DFT results

| Compound | Symmetry | System | Method | Magnetic moment per atom [Bohr magnetons per atom] |
|---|---|---|---|---|
| Cu5Ni4Co | C2/m, monoclinic | (110) surface, thickness t = 10.1 Å | HISS | 0.56 |
| AlCo3Mn2 | Cmmm, orthorhombic | (010) surface, thickness t = 17.8 Å | DFT-r2SCAN | 1.53 |
| FeBi2F8 | C2/m | (010) surface, 7.3 Å film | DFT-PBEsol | 0.36 |
| Fe3As | P63/mmc, hexagonal | - | DFT-PBEsol | 1.48 |